* TiRu₄Ge₃ in I4/mmm, tetragonal, (100) surface plane, 4.2 Å slab: HSE06 hybrid DFT (remark: doubtful: it includes the strain energy of another functional's geometry) surface energy 1.95 J/m2
* MgLa₂Zn in Fm3̄m, cubic, (110) surface plane, 10.7 Å slab: r2SCAN meta-GGA surface energy 0.80 J/m2
* Ba2Pt2Al in R-3m, (11-20) surface, 4.4 Å film: PET-MAD-S 1.6 (machine-learned potential) surface energy 0.67 J/m2
* Ti₅In in P6̄2m, hexagonal, (101̄0) surface plane, 13.1 Å slab: HSE06 hybrid DFT (remark: doubtful: it includes the strain energy of another functional's geometry) surface energy 2.29 J/m2
* ULa₂O₆ in P3̄m1, trigonal, (112̄0) surface plane, 7.8 Å slab: GGA-PBEsol surface energy 0.95 J/m2
* CoNi₅ in P2/m, monoclinic, (001) surface plane, 6.0 Å slab: r2SCAN meta-GGA (remark: doubtful: it includes the strain energy of another functional's geometry) surface energy 2.03 J/m2
* Li₃CeBi₂ in P3̄m1, trigonal, (101̄0) surface plane, 12.1 Å slab: PBEsol+SOC surface energy 0.89 J/m2
* YSc₂N₃ in P2₁/m, monoclinic, (100) surface plane, 11.3 Å slab: MACE-MPA-0 (machine-learned potential) surface energy 2.62 J/m2
* W5RuPt4 in P4/mmm, (110) surface, 7.7 Å film: r2SCAN meta-GGA surface energy 2.94 J/m2
* In₂B₂PAs₃ in Cm, monoclinic, (010) surface plane, 7.5 Å slab: GGA-PBEsol surface energy 0.32 J/m2
* SrLaAsS in R3m, rhombohedral, (112̄0) surface plane, 4.3 Å slab: SCAN+rVV10 (remark: doubtful: it includes the strain energy of another functional's geometry) surface energy 0.92 J/m2
* MgSn₅Te₆ in C2/m, monoclinic, (010) surface plane, 13.2 Å slab: r2SCAN meta-GGA surface energy 0.24 J/m2
* SnGe₂SeTe₂ in Cm, monoclinic, (010) surface plane, 6.3 Å slab: PET-OMat-S (machine-learned potential) surface energy 0.35 J/m2
* HfCoAl₂ in Cmcm, orthorhombic, (001) surface plane, 13.2 Å slab: HISS (remark: doubtful: it includes the strain energy of another functional's geometry) surface energy 2.32 J/m2
* Rb2NaRuF6 in Fm-3m, (110) surface, 9.0 Å film: GGA-PBEsol surface energy 0.41 J/m2
* Au₂SnBi in Pmmn, orthorhombic, (100) surface plane, 6.6 Å slab: HSE06 hybrid DFT (remark: doubtful: it includes the strain energy of another functional's geometry) surface energy 0.61 J/m2
* epsilon-Cu₃Sn in Pmmn, orthorhombic, (001) surface plane, 4.8 Å slab: HSEsol (remark: doubtful: it includes the strain energy of another functional's geometry) surface energy 0.96 J/m2
* ScRhCuSi₂ in I4̄m2, tetragonal, (100) surface plane, 3.8 Å slab: SOGGA (remark: doubtful: it includes the strain energy of another functional's geometry) surface energy 1.94 J/m2
* trigonal bismuth fluoride, (0001) surface plane, 7.2 Å slab: SevenNet-0 (machine-learned potential) surface energy 0.31 J/m2
* L12 TiRh₃, (111) surface plane, 8.8 Å slab: DFT-LDA (remark: doubtful: it includes the strain energy of another functional's geometry) surface energy 2.59 J/m2
* La₂NiGa₆ in Fm3̄m, cubic, (111) surface plane, 10.2 Å slab: SOGGA (remark: doubtful: it includes the strain energy of another functional's geometry) surface energy 1.33 J/m2
* YbRu₂Si₂ in I4/mmm, tetragonal, (100) surface plane, 8.3 Å slab: HSE06 hybrid DFT (remark: doubtful: it includes the strain energy of another functional's geometry) surface energy 2.16 J/m2
* CsKCd₂Sb₂ in P3̄m1, trigonal, (112̄0) surface plane, 9.6 Å slab: PBEsol+D3(BJ) (remark: doubtful: it includes the strain energy of another functional's geometry) surface energy 0.56 J/m2
* Sc₂In₃N₅ in R3m, rhombohedral, (112̄0) surface plane, 5.2 Å slab: r2SCAN meta-GGA surface energy 1.64 J/m2
* LaNiBi in F4̄3m, cubic, (110) surface plane, 11.7 Å slab: r2SCAN meta-GGA surface energy 0.95 J/m2
* Y₂Cu₂Ga in Immm, orthorhombic, (100) surface plane, 8.2 Å slab: GGA-PBEsol surface energy 1.41 J/m2
* BaMnIrAs₂ in I4̄m2, tetragonal, (100) surface plane, 5.9 Å slab: GGA-PBEsol (remark: not the ground state) surface energy 1.15 J/m2
* Co2AgAl4 in R-3m, (11-20) surface, 4.2 Å film: PBEsol+SOC surface energy 1.68 J/m2
* SnHgS₂ in P1̄, triclinic, (100) surface plane, 3.7 Å slab: DFT-LDA surface energy 0.40 J/m2
* Sc₃MnAl₃Si₂ in P6̄2m, hexagonal, (101̄0) surface plane, 17.1 Å slab: HSE06 hybrid DFT (remark: not the ground state; doubtful: it includes the strain energy of another functional's geometry) surface energy 1.51 J/m2
* Ta₈Pt in I4/mmm, tetragonal, (100) surface plane, 19.2 Å slab: r2SCAN meta-GGA surface energy 3.35 J/m2
* TiCu₃Al₂ in P6₃/mmc, hexagonal, (101̄0) surface plane, 3.5 Å slab: DFT-LDA (remark: doubtful: it includes the strain energy of another functional's geometry) surface energy 2.08 J/m2